{"compound": "FeNbO₂S₂", "space_group": "Pm", "system": "at 8 GPa", "method": "PBEsol", "magnetic moment [μB per atom]": 0.17}
{"compound": "InGa2AlP4", "space_group": "Cm", "method": "PBE", "formation energy [eV per atom]": -0.44}